DFT results

Compound; Space group; System; Method; Remark; Result; lab value
MnTe; P63/mmc; at 2 GPa; revPBE; -; "average vF 3.157 10⁵ m/s; largest atomic spin magnetic moment 3.532 μ_B"; MnTe (NiAs type, P63/mmc) at ambient pressure: ordered moment = 5 μB (for Mn)
AgCu2Sn; P3m1; -; PBEsol; -; average vF 9.709 10⁵ m/s; -
LiCuF2; P4/mmm; -; PBE; -; average vF 2.039 10⁵ m/s; -
PdBi; P63/mmc; -; PBEsol; doubtful; average vF 7.943 10⁵ m/s; -